{"formula": "Cu2In2SeS3", "sg": "C2", "xc": "the study of doping limits (r2SCAN, against HSE06's band edges)", "depth of the n-type pinning level below the bottom of the conduction band [eV]": -0.23, "p-type pinning energy relative to the VBM [eV]": -0.15}
{"formula": "inverse spinel zinc orthostannate", "sg": "Imma", "case": "(101) face", "xc": "r2SCAN+rVV10", "ionization potential (IP) [eV]": 5.14, "measured": "Zn2SnO4 (Fd-3m): ionisation energy = 7.94 eV"}